First-principles data

crystal	symmetry	system	method	remark	result
monoclinic Al$_{8}$P$_{5}$BiAs$_{2}$	Pm	-	SCAN	doubtful: it includes the strain energy of another functional's geometry	ΔH$_{f}$ -0.58 eV atom⁻¹
SrLaO4	Cm	(010) surface, 8.1 Å film	hybrid DFT (HSE06)	doubtful: it includes the strain energy of another functional's geometry	surface energy σ 0.65 J/m²
LiPd2	Fd-3m	Cu substituting for Li, 1 in 8	AM05	doubtful: it includes the strain energy of another functional's geometry	substitution energy E$_{sub}$ 1.58 eV
Heusler MnPd$_{2}$In(110) surface	-	8.9 Å film	DFT (r2SCAN)	doubtful	spin polarization near E$_{F}$ -15.06 %
TiCoNi2Al2	Cmmm	(010) surface, 6.2 Å film	DFT (PBEsol)	-	vacuum work function 5.01 eV
tetragonal Ti$_{2}$CrCo	P4/mmm	-	DFT (LDA)	-	density of states within about 0.2 eV of the Fermi energy 0.939 states/eV per atom; average Fermi velocity 2.601 10⁵ m/s
tetragonal LaGa$_{3}$Al(100) surface	I4mm	11.2 Å film	HSEsol	-	density of states within about 0.2 eV of the Fermi energy 0.266 states/eV per atom
tetragonal AgAl$_{6}$	I4/mmm	-	EAM (force field)	without LO-TO splitting	highest Γ-point phonon frequency 282 1/cm
monoclinic Ca$_{3}$IrSn$_{3}$	C2/m	-	DFT (r2SCAN)	-	lattice parameter a 11.27 Å; b-axis lattice constant 4.602 Å; c 15.27 Å; mass density 5.939 g/cm3; average nearest-neighbour interatomic distance 2.919 Å; β (conventional cell) 109.2 degrees
orthorhombic Y$_{2}$SSe$_{2}$	Cmcm	neutral S vacancy ($\mathrm{V_{S}}$), 30-atom cell	DFT (r2SCAN)	doubtful: the moment doesn't fit the electron count, so bands are partly filled on this k-mesh	calculated max. energy gap near E$_{F}$ 0.343 eV; calculated E$_{LUMO}$ − E$_{HOMO}$ 0.000 eV
Au4CuGa2	Pbam	-	DFT (PBEsol)	-	density of states within about 0.4 eV of the Fermi energy 0.300 states/eV per atom
rhombohedral ordered Hg$_{0.4}$Zn$_{0.6}$Se$_{0.8}$Te$_{0.2}$	R3m	-	Stillinger-Weber (force field)	-	arithmetic mean of the Voigt and Reuss shear moduli 25.18 GPa; Young's modulus (Voigt–Reuss–Hill average) 66.74 GPa; elastic constant C$_{11}$ 106.4 GPa; elastic constant C$_{12}$ 49.89 GPa; elastic constant C$_{13}$ 41.51 GPa; elastic constant C$_{33}$ 95.94 GPa
monoclinic ordered SiSe$_{0.25}$S$_{0.75}$	C2	-	r2SCAN+rVV10	-	mass density 2.433 g/cm3; average nearest-neighbour interatomic distance 2.179 Å; lattice parameter a 7.150 Å; b-axis lattice constant 12.03 Å; c 4.615 Å; β (conventional cell) 98.59 degrees
orthorhombic Ba$_{2}$Se$_{3}$(010) surface	Cmc2$_{1}$	8.8 Å film	HSE12	-	ionization energy 6.05 eV
monoclinic IrBi2	C2/m	-	DFT (PBEsol)	-	cell volume per atom 25.2 A^3/atom
orthorhombic silver(I) sulfide (Ag$_{2}$S)	P2$_{1}$2$_{1}$2$_{1}$	(001) surface plane, 10.6 Å film	r2SCAN+D3(BJ)	-	ionization energy 5.54 eV
hexagonal Hf$_{3}$Ir$_{3}$GaGe$_{2}$(10-10) surface	P-62m	16.9 Å film	hybrid DFT (HSE06)	doubtful: it includes the strain energy of another functional's geometry	surface energy σ 2.73 J/m²
monoclinic Ca$_{6}$SeTe$_{5}$	C2/m	-	hybrid DFT (HSE06)	-	calculated energy band gap 2.38 eV
hexagonal BaGeAs(11-20) surface	P-6m2	18.3 Å film	optB88-vdW	-	vacuum work function 3.34 eV
Pd2NiAu	P4/mmm	(110) surface, 5.9 Å film	HSE12	doubtful: the cells may be in different spin or electronic states, so their differences needn't come from the stated change	magnetization M 0.49 Bohr magnetons per atom
alpha-PbO2-type magnesium difluoride(010) surface	-	5.6 Å film	WC	-	electron affinity 1.81 eV
monoclinic BaSrPbS$_{4}$	P2$_{1}$/m	-	DFT (r2SCAN)	-	cell volume per atom 29.5 A^3/atom
CaCo4In6	I-42m	-	DFT (PBEsol)	-	density of states within about 0.4 eV of the Fermi energy 0.965 states/eV per atom; spin polarization near E$_{F}$ -38.62 %; arithmetic mean of the Voigt and Reuss shear moduli 37.60 GPa; Young's modulus (Voigt–Reuss–Hill average) 98.94 GPa; elastic constant C$_{11}$ 137.4 GPa; elastic constant C$_{12}$ 51.42 GPa
orthorhombic Zr$_{3}$CoSi$_{2}$(001) surface	Pnma	10.3 Å film	r2SCAN+rVV10	-	calculated energy band gap 0.00 eV